[r2SCAN+rVV10] NF₃ adsorbate on TiN(111) capped with a saturated NH layer in place of the next N layer, coverage 1.08 per nm², reacted: split into NHF2 (with H from the surface, unbound) and F (on Ti), 1 F-N bond opened (remark: not checked against measurements; an idealized termination; other products may be lower): reactive adsorption energy relative to the gas-phase molecule (negative = exothermic) = -2.99 eV
[ωB97M-V//r2SCAN+rVV10] BCl₂ on α-cristobalite SiO₂(101) with 4.9 single silanols per nm², coverage 0.61 per nm², reacted: split into BOHCl (with OH from the surface, unbound) and Cl (on Si), 1 B-Cl bond opened (remark: the same calculation in r2SCAN+rVV10 missed its lab check; other products may be lower): reactive adsorption energy relative to the gas-phase molecule (negative = exothermic) = -0.86 eV
[r2SCAN+rVV10] H₂O on the bare surface of amorphous HfO₂, coverage 0.84 per nm², reacted: split into OH (on Hf) and H (on O), 1 O-H bond opened (remark: not checked against measurements; one small patch, and a learned potential made the glass; other products may be lower): reactive adsorption energy relative to the gas-phase molecule (negative = exothermic) = -1.89 eV
[ωB97M-V//r2SCAN+rVV10] HBr adsorbed on hydroxylated rutile SnO2(110), with 4.7 terminal OH and 4.7 bridging OH per nm², coverage 0.78 per nm², reacted: split into Br (unbound) and H (on O), 1 Br-H bond opened (remark: not checked against measurements; depends on the slab's thickness; other products may be lower): reactive adsorption energy relative to the gas-phase molecule (negative = exothermic) = -0.84 eV
[ωB97M-V//r2SCAN+rVV10] HF + bare wurtzite ZnO(101̄0) system, coverage 0.75 per nm², reacted: split into F (on Zn) and H (on O), 1 F-H bond opened (remark: not checked against measurements): reactive adsorption energy relative to the gas-phase molecule (negative = exothermic) = -1.57 eV
[vdW-DF2] AlHMe2 adsorbed on bare CoSi2(111), ending in a Si-Co-Si trilayer, coverage 0.91 per nm², reacted: split into AlCH3 (on Co and Si), H (on Co and Si) and CH3 (on Si), 1 Al-H and 1 Al-C bonds opened (remark: not checked against measurements; counts from the monomer, though the vapour can be largely dimers; other products may be lower): reactive adsorption energy relative to the gas-phase molecule (negative = exothermic) = -1.60 eV
[rev-vdW-DF2//r2SCAN+rVV10] atomic N on H/Si(111) with a single H bonded to each top Si atom, coverage 0.87 per nm², reacted: NH (with H from the surface, on Si) (remark: not checked against measurements; other products may be lower): reactive adsorption energy relative to the gas-phase molecule (negative = exothermic) = -4.31 eV
[r2SCAN+rVV10] adsorbed COS on bare Ru(0001), coverage 0.99 per nm², reacted: split into CO (on Ru) and S (on Ru), 1 S-C bond opened (remark: this method missed its lab check; other products may be lower): reactive adsorption energy relative to the gas-phase molecule (negative = exothermic) = -4.41 eV
[RPBE-D3//r2SCAN+rVV10] atomic H adsorbed on GaN(0001), with H on three in four of the top Ga atoms, coverage 0.95 per nm², reacted: H2 (with H from the surface, unbound) (remark: not checked against measurements; the slab has an unscreened polarization field; other products may be lower): reactive adsorption energy relative to the gas-phase molecule (negative = exothermic) = -1.30 eV
[rev-vdW-DF2//r2SCAN+rVV10] HCl on the bare MgO(100) surface, coverage 0.71 per nm², reacted: split into Cl (on Mg) and H (on O), 1 Cl-H bond opened (remark: not checked against measurements): reactive adsorption energy relative to the gas-phase molecule (negative = exothermic) = -1.15 eV
[HSE06-D3//r2SCAN+rVV10] AlMe2Cl adsorbed on bare amorphous InGaZnO4, coverage 0.86 per nm², reacted: split into AlCH3Cl (on O) and CH3 (on O), 1 Al-C bond opened (remark: not checked against measurements; one small patch, and a learned potential made the glass; counts from the monomer, though the vapour can be largely dimers; other products may be lower): reactive adsorption energy relative to the gas-phase molecule (negative = exothermic) = -3.85 eV
[RPBE-D3//r2SCAN+rVV10] InMe3 adsorbed on fluorinated monoclinic ZrO2(-111), with 18.0 F per nm², coverage 0.75 per nm², reacted: split into InC2H6 (on F) and CH3 (on Zr), 1 In-C bond opened (remark: not checked against measurements; the surface is metastable, as it has a lower form; other products may be lower): reactive adsorption energy relative to the gas-phase molecule (negative = exothermic) = -0.75 eV
[rev-vdW-DF2//r2SCAN+rVV10] SiH₂Cl₂ on an unpassivated Ge(100) wafer surface, p(2×2) with buckled dimers, coverage 0.78 per nm², reacted: split into SiH2Cl (on Ge) and Cl (on Ge), 1 Si-Cl bond opened (remark: the same calculation in r2SCAN+rVV10 missed its lab check; other products may be lower): reactive adsorption energy relative to the gas-phase molecule (negative = exothermic) = -1.27 eV
[ωB97M-V//r2SCAN+rVV10] SiH3(NiPr2) adsorbed on bare AlN(10-10), coverage 1.08 per nm², reacted: split into SiC6H16N (on Al and N) and H (on Al), 1 Si-H bond opened (remark: not checked against measurements; other products may be lower): reactive adsorption energy relative to the gas-phase molecule (negative = exothermic) = -3.87 eV
[r2SCAN+rVV10] NH adsorbed on hydroxylated α-Al2O3(0001), with 15.3 bridging OH per nm², coverage 0.73 per nm², reacted: NH2 (with H from the surface, on O) (remark: not checked against measurements; other products may be lower): reactive adsorption energy relative to the gas-phase molecule (negative = exothermic) = -2.05 eV
[RPBE-D3//r2SCAN+rVV10] CO adsorbate on NH₂/NH-terminated β-Si₃N₄(0001) (6.0 NH₂ nm⁻², 6.0 NH nm⁻²), coverage 0.67 per nm², reacted: CH2NO (with NH2 from the surface, on Si) (remark: not checked against measurements; other products may be lower): reactive adsorption energy relative to the gas-phase molecule (negative = exothermic) = -0.20 eV
[HSE06-D3//r2SCAN+rVV10] Cl₂(ads) on Si₀.₅Ge₀.₅(100)-(2×1)-H, with two H per dimer, one on each atom, coverage 0.82 per nm², reacted: split into Cl (on Ge) and Cl (on Si), 1 Cl-Cl bond opened (remark: not checked against measurements; one random arrangement of the alloy; other products may be lower): reactive adsorption energy relative to the gas-phase molecule (negative = exothermic) = -3.46 eV
[r2SCAN+rVV10] adsorbed Br₂ on bare Co(0001), coverage 1.19 per nm², reacted: split into 2 × Br (on Co), 1 Br-Br bond opened (remark: this method missed its lab check): reactive adsorption energy relative to the gas-phase molecule (negative = exothermic) = -5.01 eV
[r2SCAN+rVV10] GeCl₄ adsorbate on a clean TiO₂(101) substrate (anatase phase), coverage 0.86 per nm², reacted: split into GeCl3 (on O and Ti) and Cl (on Ti), 1 Ge-Cl bond opened (remark: not checked against measurements; other products may be lower): reactive adsorption energy relative to the gas-phase molecule (negative = exothermic) = -1.26 eV
[r2SCAN+rVV10] AlMe2Cl adsorbate on pristine Re(0001), coverage 0.95 per nm², reacted: split into AlC2H6 (on Re) and Cl (on Re), 1 Al-Cl bond opened (remark: this method missed its lab check; counts from the monomer, though the vapour can be largely dimers; other products may be lower): reactive adsorption energy relative to the gas-phase molecule (negative = exothermic) = -2.37 eV
[r2SCAN+rVV10] SiMe3Cl adsorbed on hydroxylated hexagonal La2O3(0001), with 10.0 OH per nm², coverage 0.83 per nm², reacted: split into SiC3H9 (on O) and Cl (on La), 1 Si-Cl bond opened (remark: not checked against measurements; one of several forms of this termination; the surface is metastable, as it has a lower form; other products may be lower): reactive adsorption energy relative to the gas-phase molecule (negative = exothermic) = -2.42 eV
[r2SCAN+rVV10] H₂S on bare beta-Mo₂N(001), coverage 0.69 per nm², reacted: split into S (on Mo) and 2 × H (on Mo), 2 S-H bonds opened (remark: this method missed its lab check; the surface is metastable, as it has a lower form; other products may be lower): reactive adsorption energy relative to the gas-phase molecule (negative = exothermic) = -3.87 eV
[r2SCAN+rVV10] SF₆ on the bare NiAl(110) surface, coverage 1.08 per nm², reacted: split into SF3 (on Ni) and 3 × F (on Al), 3 S-F bonds opened (remark: this method missed its lab check; other products may be lower): reactive adsorption energy relative to the gas-phase molecule (negative = exothermic) = -4.29 eV
[vdW-DF2] adsorbed SbBr₃ on bare Cu(111), coverage 1.14 per nm², reacted: split into Sb (on Cu) and 3 × Br (on Cu), 3 Br-Sb bonds opened (remark: the same calculation in r2SCAN+rVV10 missed its lab check; other products may be lower): reactive adsorption energy relative to the gas-phase molecule (negative = exothermic) = -2.24 eV
[r2SCAN+rVV10] SiH2Cl2 adsorbed on bare bixbyite In2O3(111), coverage 0.56 per nm², reacted: split into SiH2Cl (on O) and Cl (on In), 1 Si-Cl bond opened (remark: not checked against measurements; other products may be lower): reactive adsorption energy relative to the gas-phase molecule (negative = exothermic) = -3.11 eV
[r2SCAN+rVV10] Si(CH3)3Cl/Cu₂O(111) (clean surface), coverage 0.81 per nm², reacted: split into SiC3H9 (on Cu and O) and Cl (on Cu), 1 Si-Cl bond opened (remark: not checked against measurements; other products may be lower): reactive adsorption energy relative to the gas-phase molecule (negative = exothermic) = -2.09 eV